Compound, Case, Functional, Remark, Adsorption energy of the reacted state relative to the gas-phase molecule (negative if exothermic) [eV]
"MoO2Cl2 adsorbed on Si(100)-(2×1) with one NH2 and one H per dimer, all NH2 on the same side of the row", "coverage 0.85 per nm², reacted: split into MoOCl2 (on N) and O (on Si), 1 Mo-O bond opened", RPBE-D3//r²SCAN+rVV10, not checked against measurements; other products may be lower, -1.78
HfCl4 adsorbed on a clean amorphous Al2O3 surface, "coverage 0.90 per nm², reacted: split into HfCl3 (on Al and O) and Cl (on Al), 1 Hf-Cl bond opened", rev-vdW-DF2//r²SCAN+rVV10, "not checked against measurements; one small patch, and a learned potential made the glass; other products may be lower", -2.87